Relaxed structures from a DFT study of an O vacancy near the interface of orthorhombic HfO2(100) on amorphous SiO2

They can include metastable forms and reference structures, such as a clean host or a free molecule. Learned potentials proposed many of the starting structures, and made any amorphous part.

A periodic cell (Hf50O173Si37, charge -2), relaxed in r2SCAN:
260
Lattice="11.2608 0 0 0.0512 11.2991 0 0 0 25.829" pbc="T T T"
O 9.629 7.987 0.016
O 11.157 10.241 0.037
O 6.677 1.095 0.141
O 2.851 6.042 0.1
O 9.243 1.877 0.223
O 4.904 7.679 0.209
O 0.333 6.777 0.307
O 7.22 8.848 0.289
O 4.835 4.147 0.422
O 2.448 10.954 0.351
Hf 2.409 1.859 0.91
Hf 9.066 4.108 0.927
Hf 1.082 4.973 0.957
Hf 3.532 9.328 1.1
Hf 4.595 5.901 1.244
Hf 11.25 8.586 1.181
Hf 5.869 2.795 1.347
Hf 6.806 10.709 1.251
Hf 10.412 0.622 1.421
Hf 8.19 7.377 1.409
O 8.755 10.699 1.737
O 4.222 1.581 1.763
O 10.86 3.668 1.816
O 6.537 6.174 1.853
O 1.849 8.418 1.886
O 0.954 1.08 2.437
O 7.679 3.307 2.398
O 2.016 3.387 2.412
O 5.336 10.037 2.396
O 3.211 5.553 2.616
O 8.855 5.58 2.56
O 4.151 7.874 2.643
O 9.905 7.889 2.552
O 6.465 1.011 2.711
O 10.994 10.192 2.668
O 0.723 6.089 2.931
O 5.302 3.957 3.038
O 7.497 8.595 3.011
O 3.025 10.65 2.991
O 9.766 1.613 3.098
Hf 4.608 0.496 3.599
Hf 0.276 2.824 3.595
Hf 7.037 5.079 3.632
Hf 2.425 7.284 3.611
Hf 9.256 9.639 3.72
Hf 7.925 1.796 4.013
Hf 3.427 4.043 3.99
Hf 10.27 6.261 4.013
Hf 5.645 8.536 3.964
Hf 1.27 10.825 3.971
O 3.481 1.942 4.428
O 10.303 4.199 4.497
O 5.804 6.469 4.461
O 1.256 8.729 4.49
O 8.073 11.034 4.506
O 0.516 1.27 5.009
O 7.283 3.54 5.037
O 9.541 8.056 5.05
O 5.052 10.292 5
O 2.749 5.782 5.082
O 1.674 3.52 5.178
O 8.446 5.785 5.194
O 3.934 8.022 5.243
O 6.157 1.267 5.275
O 10.693 10.317 5.252
O 9.136 1.987 5.748
O 4.653 4.216 5.696
O 0.183 6.484 5.712
O 6.929 8.757 5.684
O 2.469 11.013 5.702
Hf 2.31 1.78 6.259
Hf 9.088 4.047 6.287
Hf 4.569 6.289 6.268
Hf 0.086 8.575 6.269
Hf 6.84 10.832 6.265
Hf 10.344 0.609 6.619
Hf 5.844 2.844 6.644
Hf 1.372 5.083 6.639
Hf 8.102 7.369 6.601
Hf 3.643 9.61 6.609
O 4.138 1.661 7.135
O 10.919 3.912 7.144
O 6.413 6.166 7.091
O 1.92 8.484 7.129
O 8.664 10.73 7.138
O 0.872 1.09 7.584
O 3.152 5.613 7.65
O 9.889 7.888 7.635
O 5.413 10.158 7.612
O 7.637 3.382 7.682
O 2.024 3.336 7.845
O 8.76 5.63 7.822
O 4.28 7.9 7.843
O 11.021 10.139 7.819
O 6.541 1.115 7.907
O 0.783 6.186 8.339
O 7.518 8.483 8.336
O 9.77 1.677 8.411
O 5.25 3.891 8.362
O 3.089 10.707 8.379
Hf 4.77 0.595 8.918
Hf 0.248 2.839 8.945
Hf 6.933 5.135 8.898
Hf 2.533 7.332 8.882
Hf 9.204 9.665 8.87
Hf 10.206 6.332 9.201
Hf 1.251 10.709 9.164
Hf 7.945 1.873 9.323
Hf 5.696 8.609 9.288
Hf 3.402 3.965 9.36
O 5.705 6.52 9.667
O 1.22 8.657 9.666
O 10.26 4.265 9.759
O 3.525 1.859 9.91
O 8.218 11.159 9.899
O 0.605 1.128 10.096
O 2.774 5.771 10.213
O 9.576 8.102 10.235
O 5.189 10.387 10.188
O 7.351 3.647 10.362
O 8.389 5.917 10.396
O 10.667 10.285 10.36
O 1.632 3.429 10.5
O 3.888 8.103 10.54
O 6.187 1.4 10.557
O 4.761 4.183 10.918
O 11.225 6.476 11.048
O 6.97 8.859 10.963
O 9.171 2.161 11.152
O 2.249 10.691 11.182
Hf 4.454 6.243 11.42
Hf 0.111 8.559 11.412
Hf 2.169 1.547 11.453
Hf 9.083 4.248 11.484
Hf 6.712 10.883 11.626
Hf 10.031 0.386 11.69
Hf 8.203 7.49 11.854
Hf 6.006 3.002 12.075
O 6.371 6.257 12.147
Hf 1.306 5.569 12.32
O 1.795 7.824 12.28
Hf 3.313 9.276 12.354
O 10.895 4.132 12.495
O 8.477 10.973 12.505
O 0.337 1.538 12.592
O 3.239 5.29 12.741
O 3.496 1.163 12.857
O 9.885 8.129 12.89
O 11.024 10.242 12.938
O 8.799 5.779 12.991
O 5.035 10.357 12.995
O 6.122 1.179 13.067
O 1.868 3.459 13.243
O 7.598 3.732 13.198
O 4.567 7.598 13.172
Si 0.309 2.949 13.378
O 4.771 3.475 13.519
O 7.221 8.185 13.534
Si 6.068 7.092 13.573
Si 4.737 0.552 13.697
Si 10.328 9.23 14.026
Si 3.34 3.963 14.102
O 2.625 9.757 14.143
Si 7.882 5.079 14.166
O 1.014 5.909 14.246
O 6.512 5.894 14.608
O 10.756 2.778 14.712
O 0.307 8.685 14.897
O 9.15 9.553 15.079
O 2.975 2.751 15.246
O 3.371 5.196 15.177
O 4.616 0.759 15.302
Si 1.837 9.021 15.342
O 8.764 4.983 15.511
Si 2.072 6.092 15.485
O 2.55 7.62 15.68
O 0.321 0.604 15.948
Si 4.062 2.054 16.188
Si 10.863 2.051 16.168
O 5.227 3.155 16.451
O 9.507 7.366 16.532
Si 9.165 8.964 16.614
O 9.426 1.741 16.731
O 1.708 9.873 16.723
Si 9.491 5.734 16.792
O 1.446 5.585 16.882
O 0.464 3.122 17.022
Si 0.421 10.776 17.124
O 10.358 9.823 17.327
O 7.721 9.159 17.373
Si 0.237 4.671 17.456
O 7.575 3.106 17.562
O 3.513 1.636 17.692
Si 6.09 3.567 17.753
O 6.09 5.17 18.105
O 8.7 5.527 18.177
Si 8.815 2.21 18.257
O 0.543 0.331 18.494
O 7.943 0.74 18.55
Si 6.995 8.882 18.822
O 5.422 2.808 19.027
Si 7.332 5.782 18.965
O 0.394 4.659 19.083
O 5.367 9.002 19.077
Si 4.082 1.944 19.196
O 7.273 7.357 19.197
O 1.17 7.075 19.64
Si 8.278 0.01 19.922
O 7.627 9.847 19.94
O 4.442 0.566 19.958
O 0.765 9.62 19.974
Si 0.169 11.104 19.961
Si 1.008 5.573 20.229
O 9.874 10.999 20.214
O 3.165 2.735 20.312
O 7.399 5.111 20.431
O 3.094 8.657 20.489
Si 1.514 8.359 20.551
Si 4.692 8.802 20.552
O 2.468 5.151 20.779
O 0.74 0.69 21.149
O 4.951 4.489 21.144
O 7.781 0.866 21.194
Si 3.44 3.998 21.319
O 5.274 7.498 21.32
Si 4.527 0.242 21.548
O 0.085 5.634 21.571
O 5.046 10.007 21.584
Si 6.467 4.66 21.652
O 0.903 8.081 22.041
O 3.097 0.414 22.235
O 7.077 3.29 22.222
Si 7.068 1.692 22.329
O 5.529 1.191 22.395
Si 1.559 0.746 22.513
Si 0.372 6.71 22.749
O 6.415 5.766 22.849
O 3.265 3.77 22.937
Si 5.452 7.066 22.863
O 1.332 2.201 23.179
O 4.038 6.795 23.589
O 1.149 10.938 23.627
O 7.913 1.409 23.704
O 10.299 6.787 23.657
O 6.176 8.248 23.735
O 1.566 6.316 23.758
Si 2.495 2.914 24.082
Si 2.77 7.016 24.602
O 3.325 1.805 24.901
Si 7.855 1.927 25.203
Si 10.129 6.441 25.241
O 2.6 8.53 25.151
Si 5.855 8.705 25.229
Si 1.128 11.091 25.215
O 1.871 3.613 25.471
O 10.629 4.794 25.494
O 7.396 3.431 25.598
O 5.189 10.131 25.614
O 0.578 1.259 25.754
O 8.586 5.889 25.794

A periodic cell (Hf50O173Si37, charge -1, net moment 1 μB), relaxed in r2SCAN:
260
Lattice="11.2608 0 0 0.0512 11.2991 0 0 0 25.829" pbc="T T T"
O 11.166 10.239 0.017
O 6.693 1.083 0.142
O 2.872 6.033 0.148
O 9.262 1.884 0.242
O 4.923 7.662 0.212
O 0.343 6.772 0.314
O 7.231 8.854 0.27
O 4.854 4.15 0.416
O 2.452 10.94 0.368
Hf 2.41 1.854 0.932
Hf 9.074 4.112 0.938
Hf 1.092 4.969 0.972
Hf 3.537 9.318 1.112
Hf 11.254 8.588 1.172
Hf 4.614 5.888 1.278
Hf 6.81 10.701 1.266
Hf 10.424 0.621 1.427
Hf 5.872 2.795 1.351
Hf 8.199 7.381 1.396
O 8.763 10.703 1.737
O 4.226 1.587 1.774
O 10.865 3.669 1.826
O 6.557 6.182 1.857
O 1.849 8.417 1.889
O 0.957 1.083 2.443
O 7.679 3.31 2.403
O 2.018 3.388 2.421
O 5.329 10.04 2.405
O 9.903 7.896 2.54
O 3.21 5.556 2.639
O 8.863 5.582 2.558
O 4.152 7.871 2.645
O 6.466 1.012 2.716
O 11 10.192 2.663
O 0.722 6.089 2.936
O 5.298 3.981 3.027
O 7.493 8.612 2.995
O 3.023 10.652 3.004
O 9.768 1.611 3.104
Hf 4.606 0.501 3.608
Hf 0.271 2.828 3.607
Hf 7.042 5.085 3.635
Hf 2.422 7.288 3.617
Hf 9.254 9.646 3.714
Hf 7.926 1.797 4.017
Hf 3.423 4.047 4.005
Hf 10.268 6.268 4.013
Hf 5.644 8.542 3.967
Hf 1.267 10.825 3.978
O 3.478 1.946 4.439
O 10.298 4.203 4.503
O 5.802 6.476 4.462
O 1.246 8.732 4.493
O 8.066 11.035 4.511
O 0.51 1.273 5.019
O 7.275 3.542 5.039
O 9.533 8.062 5.042
O 5.045 10.298 5.01
O 2.738 5.789 5.095
O 1.667 3.525 5.188
O 8.44 5.791 5.193
O 3.928 8.029 5.24
O 6.151 1.272 5.282
O 10.684 10.324 5.253
O 4.651 4.224 5.701
O 0.171 6.491 5.717
O 6.921 8.765 5.684
O 2.456 11.02 5.713
O 9.129 1.992 5.754
Hf 2.296 1.783 6.268
Hf 9.074 4.052 6.287
Hf 4.56 6.298 6.269
Hf 0.074 8.583 6.27
Hf 6.829 10.839 6.272
Hf 10.336 0.613 6.625
Hf 5.835 2.847 6.649
Hf 1.358 5.092 6.643
Hf 8.092 7.376 6.597
Hf 3.633 9.617 6.611
O 4.121 1.674 7.149
O 6.405 6.174 7.092
O 1.911 8.483 7.123
O 8.654 10.744 7.145
O 10.902 3.922 7.153
O 0.857 1.101 7.603
O 9.874 7.898 7.633
O 5.398 10.171 7.622
O 7.622 3.388 7.688
O 3.142 5.617 7.659
O 8.746 5.635 7.82
O 4.27 7.909 7.837
O 11.013 10.149 7.826
O 6.519 1.123 7.92
O 2.002 3.345 7.857
O 0.765 6.194 8.345
O 7.506 8.495 8.335
O 9.753 1.685 8.421
O 5.234 3.901 8.368
O 3.07 10.714 8.388
Hf 4.74 0.612 8.934
Hf 0.221 2.853 8.948
Hf 6.918 5.144 8.896
Hf 2.513 7.355 8.871
Hf 9.193 9.677 8.871
Hf 10.181 6.338 9.192
Hf 1.234 10.74 9.186
Hf 7.925 1.877 9.329
Hf 3.383 3.993 9.343
Hf 5.683 8.631 9.277
O 5.684 6.533 9.656
O 1.203 8.676 9.662
O 10.23 4.266 9.773
O 3.483 1.889 9.926
O 8.192 11.163 9.908
O 0.588 1.167 10.129
O 2.745 5.794 10.213
O 9.562 8.106 10.227
O 5.167 10.398 10.201
O 7.323 3.653 10.372
O 8.368 5.922 10.393
O 10.652 10.295 10.368
O 1.589 3.504 10.522
O 3.869 8.126 10.518
O 6.152 1.409 10.563
O 4.727 4.207 10.918
O 6.952 8.873 10.963
O 11.186 6.461 11.052
O 9.141 2.155 11.163
O 2.226 10.722 11.193
Hf 4.439 6.28 11.395
Hf 0.105 8.549 11.408
Hf 2.143 1.603 11.483
Hf 9.056 4.242 11.486
Hf 6.7 10.892 11.629
Hf 10.015 0.385 11.705
Hf 8.19 7.502 11.835
Hf 5.948 3.015 12.064
O 6.357 6.301 12.128
Hf 1.295 5.483 12.211
O 1.787 7.819 12.246
Hf 3.293 9.295 12.326
O 8.466 10.972 12.522
O 10.838 4.078 12.557
O 0.284 1.513 12.652
O 3.231 5.331 12.73
O 3.482 1.16 12.869
O 9.858 8.127 12.884
O 11.051 10.213 12.945
O 8.749 5.786 12.992
O 5.021 10.372 13.017
O 6.114 1.201 13.075
O 1.899 3.372 13.131
O 4.545 7.636 13.136
O 7.527 3.743 13.191
Si 0.329 2.933 13.416
O 4.732 3.512 13.543
Si 6.042 7.15 13.541
O 7.216 8.214 13.541
Si 4.732 0.573 13.698
Si 10.357 9.197 14.018
Si 3.286 4.045 14.08
Si 7.774 5.106 14.12
O 1.015 5.719 14.184
O 2.631 9.623 14.16
O 6.41 5.927 14.578
O 11.009 2.774 14.877
O 0.3 8.537 14.871
O 9.215 9.631 15.084
O 4.621 0.839 15.307
O 2.922 2.822 15.269
Si 2.263 5.751 15.278
Si 1.867 8.755 15.278
O 8.595 4.996 15.503
O 2.602 7.334 15.527
O 0.44 0.446 16.01
Si 4.041 2.129 16.167
Si 11.107 1.932 16.252
O 5.155 3.307 16.418
O 9.318 7.413 16.482
Si 9.156 9.025 16.599
Si 9.344 5.809 16.692
O 1.762 9.563 16.703
O 9.605 1.69 16.781
O 2.045 5.148 16.808
O 10.816 5.215 16.769
Si 0.569 10.559 17.134
O 0.674 2.854 17.277
O 7.536 3.12 17.331
O 7.739 9.307 17.387
O 10.412 9.754 17.358
Si 0.769 4.457 17.494
O 3.566 1.699 17.694
Si 6.068 3.662 17.686
Si 8.638 2.155 17.988
O 6.165 5.234 18.095
O 8.749 5.487 18.157
O 0.851 0.062 18.509
O 7.86 0.837 18.568
Si 7.061 8.954 18.84
O 5.513 2.85 18.971
Si 7.41 5.837 18.966
O 0.741 4.607 19.105
O 5.446 9.073 19.122
Si 4.154 2.001 19.188
O 7.377 7.419 19.16
O 1.329 7.086 19.666
Si 8.335 0.092 19.923
O 7.766 9.907 19.946
O 9.922 0.049 19.956
O 4.538 0.635 19.957
Si 0.271 11.052 19.961
O 0.502 9.491 20.192
O 3.245 2.803 20.296
Si 1.205 5.589 20.272
O 7.481 5.159 20.421
O 3.077 8.901 20.447
Si 1.554 8.374 20.617
Si 4.694 8.895 20.568
O 2.65 5.232 20.887
O 0.856 0.637 21.135
O 7.897 0.963 21.19
O 5.084 4.428 21.171
O 5.18 7.545 21.322
Si 3.558 4.004 21.374
O 0.194 5.604 21.55
Si 4.61 0.317 21.552
O 5.13 10.08 21.589
Si 6.578 4.705 21.674
O 1.099 7.986 22.128
O 3.189 0.487 22.247
O 7.249 3.361 22.247
O 5.625 1.284 22.362
Si 7.167 1.762 22.353
Si 1.638 0.758 22.526
O 6.475 5.855 22.812
Si 0.46 6.633 22.786
Si 5.436 7.1 22.862
O 3.363 3.734 22.971
O 1.378 2.221 23.158
O 4.057 6.746 23.606
O 10.357 6.745 23.642
O 1.222 10.947 23.625
O 7.97 1.413 23.721
O 6.138 8.298 23.719
O 1.608 6.195 23.823
Si 2.534 2.908 24.106
Si 2.795 6.976 24.635
O 3.333 1.776 24.917
O 2.614 8.5 25.144
Si 7.876 1.922 25.229
Si 10.15 6.43 25.238
Si 5.852 8.71 25.237
Si 1.147 11.09 25.219
O 1.899 3.607 25.483
O 10.643 4.783 25.501
O 7.406 3.426 25.599
O 5.182 10.129 25.635
O 0.591 1.256 25.75
O 8.601 5.886 25.786
O 9.644 7.981 25.819

A periodic cell (Hf50O173Si37, charge -2), relaxed in r2SCAN:
260
Lattice="11.2608 0 0 0.0512 11.2991 0 0 0 25.829" pbc="T T T"
O 9.629 7.989 0.014
O 11.165 10.238 0.031
O 6.693 1.075 0.108
O 2.844 6.034 0.15
O 9.252 1.86 0.201
O 4.898 7.668 0.212
O 0.32 6.768 0.328
O 7.211 8.838 0.267
O 4.848 4.145 0.418
O 2.455 10.949 0.364
Hf 2.414 1.858 0.914
Hf 9.063 4.101 0.916
Hf 1.07 4.96 0.959
Hf 3.531 9.322 1.119
Hf 11.252 8.587 1.183
Hf 6.809 10.701 1.243
Hf 5.879 2.784 1.334
Hf 4.604 5.89 1.26
Hf 10.415 0.619 1.417
Hf 8.191 7.377 1.407
O 8.758 10.688 1.728
O 4.229 1.575 1.759
O 10.853 3.654 1.811
O 6.544 6.173 1.855
O 1.845 8.414 1.903
O 0.958 1.077 2.439
O 7.683 3.301 2.386
O 2.016 3.389 2.411
O 5.342 10.034 2.401
O 8.859 5.575 2.555
O 4.15 7.873 2.649
O 9.908 7.885 2.552
O 6.473 1.007 2.697
O 3.237 5.55 2.65
O 10.994 10.19 2.667
O 0.73 6.072 2.938
O 5.309 3.944 3.032
O 7.498 8.592 3.005
O 3.029 10.644 2.998
O 9.766 1.604 3.095
Hf 4.617 0.493 3.6
Hf 0.277 2.818 3.597
Hf 7.039 5.072 3.63
Hf 2.426 7.275 3.622
Hf 9.258 9.633 3.721
Hf 7.927 1.788 4.01
Hf 3.432 4.033 4.003
Hf 10.271 6.254 4.014
Hf 5.647 8.531 3.968
Hf 1.27 10.818 3.975
O 3.479 1.93 4.429
O 10.303 4.189 4.497
O 5.808 6.463 4.462
O 1.254 8.723 4.496
O 8.068 11.026 4.503
O 0.513 1.264 5.013
O 7.285 3.53 5.033
O 9.54 8.05 5.049
O 5.049 10.287 5.005
O 2.745 5.775 5.099
O 1.676 3.511 5.186
O 8.448 5.776 5.194
O 3.935 8.015 5.244
O 6.153 1.26 5.268
O 10.691 10.312 5.253
O 9.133 1.977 5.748
O 4.658 4.209 5.698
O 0.18 6.476 5.716
O 6.928 8.752 5.685
O 2.462 11.006 5.708
Hf 2.305 1.77 6.267
Hf 9.085 4.039 6.288
Hf 4.567 6.284 6.275
Hf 0.085 8.569 6.273
Hf 6.836 10.827 6.27
Hf 10.341 0.601 6.624
Hf 5.844 2.833 6.647
Hf 1.37 5.077 6.649
Hf 8.101 7.361 6.603
Hf 3.639 9.603 6.614
O 4.132 1.657 7.141
O 10.914 3.904 7.149
O 6.413 6.157 7.094
O 1.921 8.466 7.127
O 8.663 10.723 7.138
O 0.868 1.085 7.597
O 9.888 7.88 7.636
O 5.409 10.153 7.618
O 7.633 3.373 7.681
O 3.154 5.602 7.661
O 8.759 5.62 7.825
O 4.28 7.891 7.839
O 11.02 10.133 7.822
O 6.532 1.107 7.905
O 2.013 3.331 7.864
O 0.779 6.177 8.346
O 7.518 8.473 8.335
O 9.767 1.673 8.414
O 5.247 3.881 8.364
O 3.08 10.699 8.38
Hf 4.757 0.592 8.93
Hf 6.931 5.127 8.903
Hf 2.53 7.329 8.886
Hf 9.205 9.655 8.875
Hf 0.237 2.837 8.955
Hf 10.199 6.324 9.206
Hf 1.245 10.72 9.18
Hf 7.939 1.859 9.325
Hf 5.694 8.6 9.288
Hf 3.405 3.961 9.364
O 5.698 6.508 9.668
O 1.217 8.658 9.661
O 10.257 4.254 9.776
O 3.493 1.859 9.913
O 8.203 11.144 9.889
O 0.594 1.145 10.121
O 2.763 5.766 10.224
O 9.579 8.09 10.235
O 5.169 10.374 10.196
O 7.349 3.636 10.363
O 8.386 5.906 10.399
O 10.666 10.279 10.366
O 6.171 1.39 10.545
O 1.617 3.464 10.546
O 3.889 8.091 10.522
O 4.762 4.174 10.917
O 6.962 8.844 10.959
O 11.227 6.453 11.053
O 9.152 2.138 11.16
O 2.242 10.705 11.17
Hf 4.448 6.235 11.428
Hf 0.126 8.54 11.42
Hf 2.151 1.567 11.486
Hf 9.072 4.231 11.495
Hf 6.708 10.871 11.625
Hf 10.025 0.368 11.707
Hf 8.203 7.481 11.856
Hf 6.006 2.989 12.079
O 6.37 6.239 12.147
Hf 1.305 5.464 12.256
O 1.819 7.839 12.254
Hf 3.323 9.29 12.31
O 10.859 4.079 12.55
O 8.476 10.928 12.497
O 0.309 1.508 12.645
O 3.234 5.242 12.732
O 3.511 1.146 12.843
O 9.888 8.108 12.89
O 11.028 10.22 12.941
O 8.795 5.77 12.991
O 5.05 10.343 12.996
O 6.129 1.167 13.052
O 1.848 3.41 13.244
O 7.597 3.724 13.205
O 4.567 7.583 13.16
Si 0.281 2.91 13.451
O 4.768 3.448 13.52
O 7.222 8.171 13.533
Si 6.067 7.08 13.571
Si 4.751 0.539 13.697
Si 10.342 9.201 14.028
Si 3.332 3.932 14.095
O 2.622 9.799 14.085
Si 7.882 5.074 14.171
O 1.028 5.875 14.188
O 6.51 5.885 14.611
O 10.772 2.749 14.82
O 0.337 8.655 14.877
O 9.187 9.523 15.103
O 2.961 2.72 15.233
O 3.363 5.161 15.171
O 4.614 0.758 15.297
Si 1.875 9.012 15.27
Si 2.087 6.105 15.415
O 8.774 4.995 15.515
O 2.623 7.619 15.546
O 0.395 0.632 16.046
Si 4.067 2.055 16.177
Si 10.974 2.087 16.311
O 5.177 3.215 16.438
O 9.566 7.357 16.561
Si 9.229 8.956 16.642
O 1.78 9.828 16.671
Si 9.517 5.724 16.795
Si 8.008 1.517 16.898
O 1.454 5.714 16.853
O 0.631 3.196 17.05
Si 0.532 10.737 17.147
O 9.668 1.852 17.156
O 10.436 9.825 17.338
Si 0.304 4.742 17.436
O 7.8 9.139 17.427
O 7.571 3.084 17.457
O 3.541 1.632 17.687
Si 6.103 3.607 17.706
O 6.158 5.205 18.078
O 8.75 5.518 18.2
O 7.7 0.711 18.394
O 0.812 0.174 18.553
Si 7.073 8.911 18.884
O 5.434 2.871 18.997
Si 7.38 5.801 18.976
O 0.404 4.74 19.072
O 5.438 9.056 19.118
Si 4.115 1.978 19.178
O 7.319 7.374 19.273
O 1.22 7.137 19.666
Si 8.23 0.156 19.771
O 9.823 0.127 19.914
O 4.502 0.617 19.962
O 7.755 9.915 19.953
Si 0.159 11.123 19.962
Si 1.036 5.63 20.231
O 0.438 9.56 20.193
O 3.175 2.758 20.287
O 7.42 5.089 20.424
O 3.019 8.912 20.386
Si 4.639 8.888 20.533
Si 1.485 8.429 20.593
O 2.481 5.17 20.78
O 7.763 1.047 21.047
O 4.957 4.499 21.142
O 0.725 0.672 21.178
Si 3.446 4.006 21.311
O 5.083 7.536 21.315
Si 4.55 0.292 21.549
Si 6.468 4.695 21.65
O 0.1 5.669 21.566
O 5.045 10.049 21.593
O 1.065 8.041 22.123
O 3.114 0.484 22.219
Si 7.091 1.747 22.296
O 7.075 3.351 22.284
O 5.568 1.213 22.404
Si 1.571 0.757 22.524
O 6.405 5.854 22.791
Si 0.417 6.695 22.782
Si 5.38 7.104 22.843
O 3.265 3.759 22.925
O 1.319 2.208 23.188
O 4.015 6.76 23.622
O 1.194 10.934 23.633
O 7.951 1.412 23.655
O 10.325 6.802 23.661
O 6.103 8.291 23.708
O 1.56 6.237 23.821
Si 2.495 2.917 24.082
Si 2.755 6.99 24.641
O 3.324 1.803 24.897
Si 7.87 1.911 25.17
Si 10.13 6.442 25.242
O 2.577 8.509 25.169
Si 5.833 8.705 25.226
Si 1.143 11.086 25.221
O 1.876 3.612 25.473
O 10.626 4.789 25.486
O 7.406 3.413 25.576
O 5.17 10.127 25.63
O 0.588 1.254 25.755
O 8.586 5.889 25.787
